Task: estimate the DFT-r2SCAN result for Li3Zn2PN4 [I-42m, no. 121].
Answer: net moment 0.00 μB/atom

Q: What does r2SCAN+rVV10 give for Rb6I3Cl [R-3c]?
A: The energy of formation is -1.37 eV/atom.